DFT results

- Br in place of one Si atom 0.6 Å below the Si-terminated C54-TiSi2(111) surface, axes a < b < c, Br relaxes off the site: r²SCAN+rVV10 on rescaled rev-vdW-DF2 geometries (remark: the same calculation in rev-vdW-DF2 missed its lab check on pure metals; the clean surface is partly reconstructed) energy to replace one silicon atom with bromine, referred to gaseous HBr less half a molecule of H₂ and to solid silicon -0.87 eV, segregation energy relative to the equivalent site 4.4 Å below the surface (negative if this site is favored) -3.22 eV
- P substituting for one Al atom in the top layer of Al/Rh-terminated RhAl(110): rev-vdW-DF2 (remark: this method missed its lab check on pure metals) substitutional impurity formation energy (μ_P set by gaseous PH₃ minus 3/2 H₂, μ_Al by bulk solid Al) 0.32 eV, segregation energy relative to the equivalent site 4.3 Å below the surface (negative if this site is favored) -1.44 eV
- substitutional Ru at the Co site 0.9 Å below the Co/Si-terminated CoSi(100) surface: r²SCAN+rVV10 on rescaled rev-vdW-DF2 geometries (remark: the same calculation in rev-vdW-DF2 missed its lab check on pure metals; the slab may have a lower magnetic state; the clean slab may be magnetic) formation energy of substitutional Ru on the Co site, referenced to solid Ru and ferromagnetic solid Co -0.25 eV
- substitutional W at a lattice site 2.3 Å below the stepped Ru(101̄5) surface: rev-vdW-DF2 (remark: this method missed its lab check on pure metals) substitutional energy of W at the Ru site (μ_W and μ_Ru from the pure solids) -0.61 eV, segregation energy relative to the equivalent site 3.9 Å below the surface (negative if this site is favored) -0.26 eV
- Ti in place of one Si atom in the top plane of the Mo/Si-terminated tetragonal MoSi2(110) surface: RPBE on rescaled rev-vdW-DF2 geometries (remark: the same calculation in rev-vdW-DF2 missed its lab check on pure metals) substitutional energy of Ti at the Si site (μ_Ti and μ_Si from the pure solids) -0.36 eV, segregation energy relative to the equivalent site 4.5 Å below the surface (negative if this site is favored) -1.24 eV
- substitutional As at a lattice site 4.6 Å below the stepped Ir(211) surface: BEEF-vdW on rescaled rev-vdW-DF2 geometries (remark: the same calculation in rev-vdW-DF2 missed its lab check on pure metals) substitutional impurity formation energy (μ_As set by gaseous AsH₃ minus 3/2 H₂, μ_Ir by bulk solid Ir) 0.79 eV
- W in place of one Ta atom 1.2 Å below the Si-terminated TaSi2(10-12) surface: rev-vdW-DF2 (remark: this method missed its lab check on pure metals) substitutional energy of W at the Ta site (μ_W and μ_Ta from the pure solids) 0.57 eV, segregation energy relative to the equivalent site 4.2 Å below the surface (negative if this site is favored) -0.03 eV
- Ti substituting for one Ir atom at a depth of 0.8 Å in Si-terminated IrSi(011), unit cell with b < a < c: rev-vdW-DF2 (remark: this method missed its lab check on pure metals) substitutional energy of Ti at the Ir site (μ_Ti and μ_Ir from the pure solids) -0.03 eV, segregation energy relative to the equivalent site 3.5 Å below the surface (negative if this site is favored) 0.13 eV
- substitutional O on one Al site 4.0 Å below the Al-terminated Al₃Ti(110) surface, relaxed O position: off-site: RPBE on rescaled rev-vdW-DF2 geometries (remark: the same calculation in rev-vdW-DF2 missed its lab check on pure metals) substitution energy of O for Al (O referenced to gas-phase H₂O minus H₂, Al to solid Al) 1.22 eV
- substitutional S at a lattice site 2.2 Å below the stepped Rh(211) surface, relaxed S position: off-site: RPBE on rescaled rev-vdW-DF2 geometries (remark: the same calculation in rev-vdW-DF2 missed its lab check on pure metals; metastable, as the impurity lies over 1 eV lower away from the site) substitution energy of S for Rh (S referenced to gas-phase H₂S minus H₂, Rh to solid Rh) 0.89 eV
- Ta substituting for one Ru atom at a depth of 1.3 Å in Al-terminated RuAl(100): RPBE on rescaled rev-vdW-DF2 geometries (remark: the same calculation in rev-vdW-DF2 missed its lab check on pure metals) substitutional energy of Ta at the Ru site (μ_Ta and μ_Ru from the pure solids) 1.48 eV, segregation energy relative to the equivalent site 4.3 Å below the surface (negative if this site is favored) 1.03 eV
- Cu substituting for one Pt atom at a depth of 1.0 Å in Si-terminated PtSi(011), unit cell with b < a < c: r²SCAN+rVV10 on rescaled rev-vdW-DF2 geometries (remark: the same calculation in rev-vdW-DF2 missed its lab check on pure metals) substitutional energy of Cu at the Pt site (μ_Cu and μ_Pt from the pure solids) 1.60 eV, segregation energy relative to the equivalent site 4.0 Å below the surface (negative if this site is favored) 0.04 eV
- substitutional Ti at the Ni site 5.0 Å below the Ni/Si-terminated NiSi(010) surface, unit cell with b < a < c: RPBE on rescaled rev-vdW-DF2 geometries (remark: the same calculation in rev-vdW-DF2 missed its lab check on pure metals) formation energy of substitutional Ti on the Ni site, referenced to solid Ti and ferromagnetic solid Ni 1.31 eV
- Sb in place of one Al atom 4.9 Å below the Al/Sc-terminated Al3Sc(111) surface: r²SCAN+rVV10 on rescaled rev-vdW-DF2 geometries (remark: the same calculation in rev-vdW-DF2 missed its lab check on pure metals) substitutional impurity formation energy (μ_Sb set by gaseous SbH₃ minus 3/2 H₂, μ_Al by bulk solid Al) -0.90 eV
- one Hf atom filling a monovacancy 3.7 Å beneath the Cu(110) surface: r²SCAN+rVV10 on rescaled rev-vdW-DF2 geometries (remark: the same calculation in rev-vdW-DF2 missed its lab check on pure metals) substitutional energy of Hf at the Cu site (μ_Hf and μ_Cu from the pure solids) 0.46 eV
- As in place of one Ti atom 4.2 Å below the TiN(100) surface: r²SCAN+rVV10 on rescaled rev-vdW-DF2 geometries (remark: the same calculation in rev-vdW-DF2 missed its lab check on pure metals) substitutional impurity formation energy (μ_As set by gaseous AsH₃ minus 3/2 H₂, μ_Ti by bulk solid Ti) 6.67 eV
- Al in place of one Mo atom 4.4 Å below the Mo(110) surface: r²SCAN+rVV10 on rescaled rev-vdW-DF2 geometries (remark: the same calculation in rev-vdW-DF2 missed its lab check on pure metals) substitutional energy of Al at the Mo site (μ_Al and μ_Mo from the pure solids) -0.63 eV
- substitutional Ta on one Si site 1.4 Å below the Si-terminated NiSi₂(111) surface: BEEF-vdW on rescaled rev-vdW-DF2 geometries (remark: the same calculation in rev-vdW-DF2 missed its lab check on pure metals) substitutional energy of Ta at the Si site (μ_Ta and μ_Si from the pure solids) 1.06 eV, segregation energy relative to the equivalent site 4.6 Å below the surface (negative if this site is favored) 0.25 eV
- substitutional Cl at the Al site 4.2 Å below the Al/Ni-terminated NiAl(110) surface: r²SCAN+rVV10 on rescaled rev-vdW-DF2 geometries (remark: the same calculation in rev-vdW-DF2 missed its lab check on pure metals) energy to replace one aluminum atom with chlorine, referred to gaseous HCl less half a molecule of H₂ and to solid aluminum 4.91 eV
- O substituting for one Zr atom at a depth of 4.3 Å in Si-terminated ZrSi₂(021), axes c < a < b, O relaxes off the site: BEEF-vdW on rescaled rev-vdW-DF2 geometries (remark: the same calculation in rev-vdW-DF2 missed its lab check on pure metals) substitution energy of O for Zr (O referenced to gas-phase H₂O minus H₂, Zr to solid Zr) 4.19 eV, segregation energy relative to the equivalent site 4.6 Å below the surface (negative if this site is favored) -0.16 eV